DFT results

We ran MACE-MPA-0 (machine-learned potential) on monoclinic Mg2Cs2Br2ClI3 in Pm and found that its highest zone-center phonon frequency of the computed cell is 281.2 1/cm and its mixing energy relative to Cs2Mg2Br3I3 and Cs2Mg2Cl3I3 in the Pm structure is 1.741 meV/atom.
We ran MACE-MPA-0 (machine-learned potential) on orthorhombic PbSn2S2Se in Cmcm and found that its highest zone-center phonon frequency of the computed cell is 181.2 1/cm.
We ran PBE on tetragonal SnHfO4 in I41/amd and found that its highest zone-center phonon frequency of the computed cell is 813.5 1/cm.
When orthorhombic CrGe2SeS2 in Immm is calculated with PET-OMat-S (machine-learned potential), the highest zone-center phonon frequency of the computed cell is 197.0 1/cm.
We ran PBE on tetragonal ordered Mg0.5Zn0.5O in P-4m2 and found that its highest zone-center phonon frequency of the computed cell is 517.5 1/cm and its mixing energy relative to ZnO and MgO in the F-43m structure is -13.71 meV/atom.
When monoclinic Zn2Cd4Te3S3 in C2 is calculated with r2SCAN, the highest zone-center phonon frequency of the computed cell is 271.7 1/cm and the mixing energy relative to Cd2ZnTe3 and Cd2ZnS3 in the C2 structure is 46.69 meV/atom.
When sulvanite-type TaCu3Se4 is calculated with PBE, the highest zone-center phonon frequency of the computed cell is 270.1 1/cm.
We ran PBEsol on orthorhombic In2AlN3 in Cmc21 and found that its highest zone-center phonon frequency of the computed cell is 679.0 1/cm and its mixing energy relative to AlN and InN in the P63mc structure is 10.48 meV/atom.
When tetragonal PbSnS2 in P4/mmm is calculated with r2SCAN, the highest zone-center phonon frequency of the computed cell is 128.8 1/cm.
We ran PBE on MgO in P42/mnm and found that its highest zone-center phonon frequency of the computed cell is 602.3 1/cm.
When monoclinic Al3InPAs3 in Pm is calculated with PET-OMAD-S (machine-learned potential), the highest zone-center phonon frequency of the computed cell is 409.9 1/cm.
We ran SevenNet-l3i5 (machine-learned potential) on ScAlN2 in C2/m and found that its highest zone-center phonon frequency of the computed cell is 703.1 1/cm.
We ran MACE-MPA-0 (machine-learned potential) on tetragonal Mo2WCrO12 in P4 and found that its highest zone-center phonon frequency of the computed cell is 1084 1/cm.
When tetragonal Nb2Ta2Na3KO12 in P-4m2 is calculated with PBE, the highest zone-center phonon frequency of the computed cell is 913.1 1/cm.
We ran SevenNet-0 (machine-learned potential) on orthorhombic TaSb3O8F4 in Fmmm and found that its highest zone-center phonon frequency of the computed cell is 938.4 1/cm.
We ran PBE on NaLiCO3 in C2/m and found that its highest zone-center phonon frequency of the computed cell is 1420 1/cm.
When zinc-blende Sn0.5Si0.5 is calculated with PBE, the highest zone-center phonon frequency of the computed cell is 336.9 1/cm.
We ran PBEsol on PbZrO3 in P4mm and found that its highest zone-center phonon frequency of the computed cell is 801.3 1/cm.
When orthorhombic NbTaSc2N4O2 in Amm2 is calculated with MACE-MPA-0+D3(BJ) (machine-learned potential), the highest zone-center phonon frequency of the computed cell is 773.2 1/cm and the mixing energy relative to ScNbN2O and ScTaN2O in the Cmmm structure is 5.288 meV/atom.
We ran GFN1-xTB (tight binding) on Ge2CSi7 in Cm and found that its highest zone-center phonon frequency of the computed cell is 603.8 1/cm and its mixing energy relative to Ge3Si7 and C3Si7 in the Imm2 structure is 28.99 meV/atom.
When Si3Ge5 in P-43m is calculated with PBE, the highest zone-center phonon frequency of the computed cell is 393.8 1/cm.
When orthorhombic GaAgSeS in I212121 is calculated with PBEsol, the highest zone-center phonon frequency of the computed cell is 343.9 1/cm and the mixing energy relative to AgGaS2 and AgGaSe2 in the I-42d structure is 4.037 meV/atom.
We ran optB88-vdW on tetragonal ordered Sn0.5Si0.5C in P-4m2 and found that its highest zone-center phonon frequency of the computed cell is 693.9 1/cm and its mixing energy relative to SiC and SnC in the F-43m structure is 110.2 meV/atom.
When TaSbNbVO10 in Pm is calculated with PET-MAD-S 1.6 (machine-learned potential), the highest zone-center phonon frequency of the computed cell is 980.0 1/cm.
When cubic ordered InAs0.75P0.25 in P-43m is calculated with r2SCAN, the highest zone-center phonon frequency of the computed cell is 297.8 1/cm and the mixing energy relative to InAs and InP in the F-43m structure is 4.020 meV/atom.
When cubic Pb3SnS4 in Pm-3m is calculated with LDA, the highest zone-center phonon frequency of the computed cell is 137.6 1/cm.
When orthorhombic In2Ag3Cd3 in Fmmm is calculated with SevenNet-0 (machine-learned potential), the highest zone-center phonon frequency of the computed cell is 137.4 1/cm and the mixing energy relative to Ag3In and Cd3In in the Pm-3m structure is -10.64 meV/atom.
We ran PBEsol on tetragonal Ac2O2BrCl in P4mm and found that its highest zone-center phonon frequency of the computed cell is 487.3 1/cm and its mixing energy relative to AcOCl and AcOBr in the P4/nmm structure is 5.49 meV/atom.
We ran PBEsol on spinel MoNa2O4 and found that its highest zone-center phonon frequency of the computed cell is 895.6 1/cm.
When GaBAl2As2Sb2 in Cm is calculated with PBEsol, the highest zone-center phonon frequency of the computed cell is 578.1 1/cm and the mixing energy relative to GaAlAsSb and BAlAsSb in the Cm structure is -29.07 meV/atom.
When orthorhombic InAl3P2As2 in Fmm2 is calculated with GFN1-xTB (tight binding), the highest zone-center phonon frequency of the computed cell is 405.4 1/cm and the mixing energy relative to In2PAs and Al2PAs in the P-4m2 structure is -172.4 meV/atom.
When InGa2Al3As5P in Cm is calculated with GFN1-xTB (tight binding), the highest zone-center phonon frequency of the computed cell is 407.3 1/cm and the mixing energy relative to InGa2Al3As6 and InGa2Al3P6 in the Cm structure is -6.994 meV/atom.